Task: estimate the RPBE//r2SCAN+rVV10 result for the reaction SiMe(NMe2)3 → SiMe(NMe2)2* + NMe2* (SiMe(NMe2)3 = tris(dimethylamino)(methyl)silane) on bare Mo(110) (1.12 nm² cell) (remark: not checked against measurements).
Answer: reaction energy (from the separated reactants to the adsorbed products, with the surface annealed) -0.51 eV